{"formula": "Pca2₁ Hf0.5Zr0.5O2", "case": "Hf16Zr16O64 SQS (one configuration), (001) film strained biaxially by +1%, collective polarization reversal, anions crossing the cation planes, Pbcm-mediated", "xc": "r2SCAN+rVV10", "remark": "not checked against measurements", "switching barrier E_b [meV per formula unit]": 151.5, "P_s = ΔP/2 along the c axis [μC cm⁻²]": 68.5}
{"formula": "N(ads) on Rh(111) with an existing NH coverage of 7.9 nm⁻²", "case": "cell cross-section 1.01 nm^2", "xc": "rev-vdW-DF2", "shortest adsorbate-to-substrate N–Rh bond distance [Å]": 1.88}
{"formula": "asymmetric 35.4° grain boundary (1 -4 1)/(-11 -4 5) (Σ27) in fcc Cu", "xc": "DFT-PBEsol", "remark": "not checked against measurements", "E_GB [J/m²]": 1.08}
{"formula": "gaseous In(OEt)", "xc": "ωB97M-V//PBE0-D3(BJ)", "ground-state spin multiplicity": 1}
{"formula": "Ga-substituted Al0.75Sc0.25N in the layered hexagonal phase, kept flat, with Ga at 8.33% cation-site occupancy", "case": "epitaxial constraint: wurtzite-phase (0001), biaxial strain 0%, single quasirandom configuration, Al32Sc12Ga4N48", "xc": "r2SCAN+rVV10", "effective coordination number of aluminum": 3.5, "d_mean(Al), bond length [Å]": 1.845, "effective coordination number of gallium": 3.3, "d_mean(Ga), bond length [Å]": 1.864, "effective coordination number of scandium": 4.3, "d_mean(Sc), bond length [Å]": 2.036}
{"formula": "SO(OH)⁺ → S(OH)⁺ + O (gas phase)", "xc": "ωB97M-V//ωB97X-D3(BJ)", "remark": "not checked against measurements", "energy change on dissociation at 0 K [eV]": 5.63}
{"formula": "reaction Mo(N(CH3)2)* + H* → Mo* + HN(CH3)2* on Si-terminated Mo3Si(110)", "xc": "RPBE//rev-vdW-DF2", "remark": "the saddle is only one stage's, and another may be higher; DFT didn't follow the whole path", "energy barrier measured from the isolated adsorbed reactants [eV]": 1.41}
{"formula": "OH⁻-mediated Si–N bond breaking in the Si(NH2)2(OH)-NH2 cluster model of silicon nitride in water", "case": "3 extra explicit H2O, [etchant] = 1 M, associative pathway", "xc": "PBE0-D3(BJ)/SMD//B3LYP-D4", "remark": "this method missed its lab check; ωB97M-V's Si-N barriers are far below those from measured etch rates", "ΔG‡ at 25 °C (maximum rise in G from the reactants or any prior minimum) [kJ mol⁻¹]": 66.7, "log10 of the reaction rate per bond in 1/s from the Eyring equation at 25 °C with 1 M etchant": 1.1}
{"formula": "single Mo adatom on Mo(110) with a 3:1 Mo:Cu mixed surface layer", "xc": "transition-state theory on RPBE with r2SCAN+rVV10's prefactor", "remark": "not checked against measurements; the added element's arrangement is assumed", "hop frequency per pathway in the easiest direction at 25 °C [s⁻¹]": 2.6e-05, "hop frequency per pathway in the easiest direction at 100 °C [s⁻¹]": 0.064, "hop frequency per pathway in the easiest direction at 250 °C [s⁻¹]": 480, "hop frequency per pathway in the easiest direction at 400 °C [s⁻¹]": 66000}
{"formula": "Si–Cl bond cleavage by F⁻ in Si(SiH3)3–Cl (a cluster model of halogen-etched silicon) in aqueous solution", "case": "2 extra explicit H2O, [etchant] = 1 M, associative pathway", "xc": "DLPNO-CCSD(T)/CBS//B3LYP-D4 plus ωB97M-V/SMD solvation", "remark": "this method missed its lab check; the change with temperature is unreliable; rough, as its top isn't a saddle", "log10 of the reaction rate per bond in 1/s from the Eyring equation at 80 °C with 1 M etchant": 6.6}
{"formula": "N on O's site in amorphous In-Ga oxide (In:Ga = 1:2)", "case": "at an O site originally bonded to Ga at 1.88 Å, Ga at 1.91 Å, Ga at 1.95 Å", "xc": "DFT-HSE06", "remark": "a learned potential made the glass; not checked against measurements, and a related check on crystals missed; a single hole may be bound too weakly; one site in one model", "effective U parameter (correlation energy) [eV]": 0.00}
{"formula": "bond scission of adsorbed C2H2 that gives CHC* and H* on cobalt (0001)", "xc": "harmonic transition-state theory on RPBE//rev-vdW-DF2", "log10 of the forward rate constant in s⁻¹ at 200 °C": 3.3, "log10 of the forward rate constant in s⁻¹ at 300 °C": 5.2, "log10 of the forward rate constant in s⁻¹ at 400 °C": 6.4, "log10 of the backward rate constant in site⁻¹ s⁻¹ at 300 °C and unit coverages": 7.2, "reactive sticking coefficient at 300 °C (log10)": 0.0}
{"formula": "zinc-blende Si0.5Ge0.5", "case": "carbon-for-silicon substitution adjacent to a silicon monovacancy, atomically ordered alloy, net magnetization 0 μB/cell (q = 0), 1 μB/cell (q = -1)", "xc": "HISS", "remark": "the same atoms are lower as another defect; the spin is unsure; such values missed their lab check", "lattice relaxation energy in charge state 0, starting from the relaxed structure of charge state -1 [eV]": 0.14, "Huang–Rhys factor in charge state 0, starting from the geometry of charge state -1": 10, "effective phonon energy ħΩ in charge state 0, along the 0/-1 configuration coordinate [meV]": 14, "lattice relaxation energy in charge state -1, starting from the relaxed structure of charge state 0 [eV]": 0.15, "Huang–Rhys factor in charge state -1, starting from the geometry of charge state 0": 10, "effective phonon energy ħΩ in charge state -1, along the 0/-1 configuration coordinate [meV]": 15}
{"formula": "Si(100)-(2×1) slab, one OH plus one H per dimer, every OH on the same row side", "case": "etch step (*Si)2(*SiH)Si(OH) + H2O(g) → (*Si)(*SiH)Si(OH)2 + *SiH (H2O breaking the Si-Si back bond), 1.18 nm^2 surface supercell", "xc": "RPBE//r2SCAN+rVV10", "remark": "r2SCAN+rVV10 missed its lab check on barriers", "energy barrier from the adsorbed state [eV]": 1.75, "E_TS − E_separated reactants [eV]": 1.47, "activation barrier in the reverse direction [eV]": 1.39}
{"formula": "reaction Co(tmeda)(C2H5)Cl* → Co(tmeda)Cl* + C2H5* on Al/Co-terminated CoAl(110)", "case": "tmeda: tetramethylethylenediamine", "xc": "harmonic transition-state theory on r2SCAN+rVV10//rev-vdW-DF2", "remark": "the same calculation in rev-vdW-DF2 missed its lab check on barriers; the energy of spin polarization is rev-vdW-DF2's; may be too high, as its change with spin is borrowed; a lower path, on which other bonds change too, may exist; no saddle, as the path falls straight to the products; the slab's lower magnetic state isn't used", "log10 of the backward rate constant in site⁻¹ s⁻¹ at 300 °C and unit coverages": -1.6}
{"formula": "a-In–Ga–Zn–O with cation ratio In:Ga:Zn = 1:4:1", "case": "O atom (bonded to 2 In and 1 Ga at 1.87 to 2.08 Å), pristine, quenched model 2", "xc": "LAK on r2SCAN geometries", "remark": "such values missed their lab check; a learned potential made the glass", "electric quadrupole coupling constant C_Q of the O-17 nucleus [MHz]": 4.05}
{"formula": "adsorbate-free Al (111) facet", "case": "surface Al atom (bonded to 9 Al, and to N of the adsorbate; 0.1 Å above the adsorbate-free surface's top heavy atom; one of 3 alike) beside adsorbed atomic N, θ = 0.91 nm⁻²", "xc": "r2SCAN on r2SCAN+rVV10 geometries", "atoms-in-molecules (AIM) charge on Al in the ground state [e]": 0.93, "Bader charge on core-ionised Al, counting the hole's positive charge [e]": -0.19}
{"formula": "clean Ru(0001) compared with amorphous HfO2 with an OH density of 6.7 nm⁻²", "case": "initial uptake of (cyclopentadienyl)tris(dimethylamido)hafnium after the inhibitor 3-hexyne (100 Pa; a layer with a one-molecule gap in each cell wherever it stays), precursor supplied at 10 Pa", "xc": "transition-state theory on optB88-vdW//r2SCAN+rVV10 (no better than guessing on published processes)", "remark": "r2SCAN+rVV10 missed its lab check on sticking probabilities; first steps on ideal surfaces, not a film's selectivity; one patch of a glass that a learned potential made; this approach missed its lab check on selectivity; uptake on Ru(0001) is rough", "base-10 logarithm of the uptake rate on Ru(0001) relative to HfO2 at 150 °C": -13.0, "base-10 logarithm of the uptake rate on Ru(0001) relative to HfO2 at 250 °C": -12.6, "base-10 logarithm of the uptake rate on Ru(0001) relative to HfO2 at 350 °C": -12.3}
{"formula": "Mn(MeCp)(CO)3 adsorbed on hydroxylated α-Al2O3(0001), with 15.3 bridging OH per nm²", "case": "coverage 0.73 per nm², intact", "xc": "r2SCAN+rVV10", "d_min(H···O) for O-H···O hydrogen bonds donated by the surface [Å]": 2.01, "largest change in manganese-carbon bond length on adsorption [Å]": 0.015}
{"formula": "zincite (zinc(II) oxide)", "case": "fluorine-for-oxygen substitution adjacent to a zinc monovacancy, lowest-energy configuration for each charge state", "xc": "HSEsol", "remark": "not checked against measurements", "relaxation volume in charge state 0 [Å^3]": 4.3, "dE_f/dε for biaxial strain in the (001) plane, tension positive, q = 0 [meV/%]": -53, "rate of change of the formation energy with uniaxial-stress tensile strain along [100], q = 0, lowest value over orientations [meV/%]": -23, "highest slope of formation energy vs. tensile strain among defect orientations, uniaxial stress along [100], charge 0 [meV/%]": -2}
{"formula": "gas-phase dissociation NbO(OMe)2 → Nb(OMe)2 + O", "xc": "r2SCAN-D4//ωB97X-D3(BJ)", "remark": "not checked against measurements", "bond strength (BDE, 0 K) [eV]": 7.30}
{"formula": "aqueous Ge–Ge bond scission in the Ge model cluster GeH(GeH3)(OH)–GeH3 by HF", "case": "3 additional explicit water molecules, 1 M etchant, direct pathway without adduct formation", "xc": "ωB97M-V/C-PCM//B3LYP-D4", "remark": "this method missed its lab check; the change with temperature is unreliable; ωB97M-V's barriers for Ge and SiGe are far above those from measured etch rates", "log10 of the reaction rate per bond in 1/s from the Eyring equation at 80 °C with 1 M etchant": -10.0}
{"formula": "gaseous AsH(vinyl)", "case": "name: hydrido(vinyl)arsenic", "xc": "ωB97X-D3(BJ)", "r(As-H) (center to ligand) [Å]": 1.521, "r(As-C) (center to ligand) [Å]": 1.903, "carbon–arsenic–hydrogen angle [deg]": 95}
{"formula": "surface-bound N atom on the Al-terminated RuAl(100) slab", "case": "9.8 N/nm² adlayer (7 per cell), weakest-bound atom in its most stable position, in the presence of the other adatoms", "xc": "rev-vdW-DF2", "N height above the topmost atoms of the clean surface [Å]": 0.33, "N–Al nearest-neighbour distance [Å]": 1.77, "N–Ru nearest-neighbour distance [Å]": 2.16, "minimum separation between this N and the remaining N adatoms [Å]": 2.99, "atoms-in-molecules (AIM) charge of nitrogen [e]": -1.73}